* surface reaction CH$_3$C(O)CHCHCHCH(ads) + O(ads) → CH$_3$C(O)CHCHCHC(ads) + OH(ads) on Ru(0001): optB88-vdW//rev-vdW-DF2 (remark: the same calculation in rev-vdW-DF2 missed its lab check; close to its periodic image, so may depend on the cell's size) E$_a$ relative to separately adsorbed reactants 1.46 eV
* cyclo[C(CH$_2$CH$_3$)(O)CHCHCHCHCH]* + O* → cyclo[C(CH$_2$CH$_3$)(O)CCHCHCHCH]* + OH* on Mo(321): RPBE//rev-vdW-DF2 E$_a$ relative to separately adsorbed reactants 1.67 eV
* reaction (MeCp)* + O* → cyclo[C(CH2)CHCHCHCH]* + OH* on Ir(111): rev-vdW-DF2 (remark: this method missed its lab check; the barrier may be too low, as DFT didn't follow the whole path) E$_a$ relative to separately adsorbed reactants 1.10 eV
* the reaction TiF4* + AlH3* → AlH3F* + TiF3* on Al-terminated Al3Ti(110): r2SCAN+rVV10//rev-vdW-DF2 (remark: the same calculation in rev-vdW-DF2 missed its lab check) E$_a$ relative to separately adsorbed reactants 1.12 eV
* reaction Rh(MeCp)(chd)* + O* → Rh(chd)* + cyclo[C(CH3)(O)CHCHCHCH]* on Rh(211), chd: 1,3-cyclohexadiene: rev-vdW-DF2 (remark: this method missed its lab check; the barrier may be too low, as DFT didn't follow the whole path; only an estimate, as no saddle converged) E$_a$ relative to separately adsorbed reactants 1.16 eV
* surface step TaCl$_5$* + AlI$_2$* → TaCl$_4$* + AlClI$_2$* on the aluminum-terminated (110) face of Al$_3$Ta: optB88-vdW//rev-vdW-DF2 (remark: the same calculation in rev-vdW-DF2 missed its lab check) E$_a$ relative to separately adsorbed reactants 0.09 eV
* surface reaction CH$_3$CH(CH$_3$)NC(CH$_3$)NC(CH$_2$)CH$_2$(ads) + O(ads) → CH$_3$C(CH$_3$)NC(CH$_3$)NC(CH$_2$)CH$_2$(ads) + OH(ads) on Cu(111): optB88-vdW//rev-vdW-DF2 (remark: the same calculation in rev-vdW-DF2 missed its lab check) E$_a$ relative to separately adsorbed reactants 0.98 eV
* the reaction AlH(CH3)2Cl* + ScCl2* → AlH(CH3)Cl* + Sc(CH3)Cl2* on Al/Sc-terminated Al3Sc(111): RPBE//rev-vdW-DF2 (remark: the saddle is only one stage's, and another may be higher; the barrier may be too low, as DFT didn't follow the whole path; DFT didn't follow the whole path) E$_a$ relative to separately adsorbed reactants 0.63 eV
* the reaction Al(CH3CH(CH2)CH3)3* + CoCl2* → Al(CH3CH(CH2)CH3)3Cl* + CoCl* on Al/Co-terminated CoAl(110): RPBE//rev-vdW-DF2 (remark: may include the slab's own magnetism; the program warned about an electronic state; only an estimate, as no saddle converged; the top lies below the separated reactants or products) E$_a$ relative to separately adsorbed reactants -0.01 eV
* RuO$_3$(OH)(a) + H(a) → RuO$_3$(a) + H$_2$O(a) on CsCl-type RuSi(110) (Ru/Si-terminated): optB88-vdW//rev-vdW-DF2 (remark: the same calculation in rev-vdW-DF2 missed its lab check; the saddle is only one stage's, and another may be higher; DFT didn't follow the whole path; a reactant or product has no intact minimum) E$_a$ relative to separately adsorbed reactants 2.28 eV
* reaction of adsorbed SiCl with adsorbed H to give adsorbed HCl and adsorbed Si on the Si-terminated (112) surface of tetragonal MoSi$_2$: rev-vdW-DF2 (remark: this method missed its lab check; the surface itself rearranges) E$_a$ relative to separately adsorbed reactants 1.51 eV
* SiH$_4$* + F* → SiH$_3$* + HF* on Si-terminated RhSi(011) (MnP-type, b < a < c): rev-vdW-DF2 (remark: this method missed its lab check; only an estimate, as no saddle converged) E$_a$ relative to separately adsorbed reactants 0.89 eV
* H$_2$* + F* → HF* + H* on the silicon-terminated (10-12) surface of TaSi$_2$: RPBE//rev-vdW-DF2 (remark: DFT didn't follow the whole path) E$_a$ relative to separately adsorbed reactants 1.35 eV
* the reaction CH3C(O)O* + O* → CH2C(O)O* + OH* on Co(0001): optB88-vdW//rev-vdW-DF2 (remark: the same calculation in rev-vdW-DF2 missed its lab check) E$_a$ relative to separately adsorbed reactants 1.40 eV
* reaction 2 NH* → NH2* + N* on Mo/N-terminated β-Mo2N(001): optB88-vdW//rev-vdW-DF2 (remark: the same calculation in rev-vdW-DF2 missed its lab check; a much lower path may exist) E$_a$ relative to separately adsorbed reactants 2.06 eV
* the reaction CH3N(C)CH2* + O* → CH3N(C)CH* + OH* on Ni(111): optB88-vdW//rev-vdW-DF2 (remark: the same calculation in rev-vdW-DF2 missed its lab check) E$_a$ relative to separately adsorbed reactants 1.42 eV
* reaction of adsorbed TaNF$_2$ with adsorbed H to form adsorbed TaNF and HF on the N-terminated (10-11) surface of ε-TaN: r2SCAN+rVV10//rev-vdW-DF2 (remark: the same calculation in rev-vdW-DF2 missed its lab check; the saddle is only one stage's, and another may be higher; freeing the products takes more than this barrier; DFT didn't follow the whole path; a reactant or product has no intact minimum) E$_a$ relative to separately adsorbed reactants 3.36 eV
* step in which adsorbed TiNCl$_2$ and adsorbed H react to give adsorbed TiNCl and adsorbed HCl on N/Ti-terminated TiN(100): r2SCAN+rVV10//rev-vdW-DF2 (remark: the same calculation in rev-vdW-DF2 missed its lab check; freeing the products takes more than this barrier; only an estimate, as no saddle converged; a reactant or product has no intact minimum) E$_a$ relative to separately adsorbed reactants 2.66 eV
* conversion of Al(N(CH$_3$)$_2$)2* and NiCl$_2$* into Al(N(CH$_3$)$_2$)2Cl* and NiCl* on aluminum/nickel-terminated NiAl(110): r2SCAN+rVV10//rev-vdW-DF2 (remark: the same calculation in rev-vdW-DF2 missed its lab check; a lower minimum lies just before the saddle; the top lies below the separated reactants or products) E$_a$ relative to separately adsorbed reactants -0.31 eV
* surface reaction NH$_3$(ads) + Cl(ads) → NH$_2$(ads) + HCl(ads) on Si-terminated PtSi(011) (lattice parameters b < a < c): rev-vdW-DF2 (remark: this method missed its lab check) E$_a$ relative to separately adsorbed reactants 1.36 eV